RPBE gives O in fcc Ag at the Σ = 11 symmetric tilt boundary, GB plane (113), rotation axis [11̄0] (solute concentration at the boundary of 1 atom/0.70 nm²) (remark: the same calculation in r2SCAN missed its lab check) a lowest segregation energy, referenced to an interstitial site in bulk Ag (negative values favour segregation) of -0.40 eV.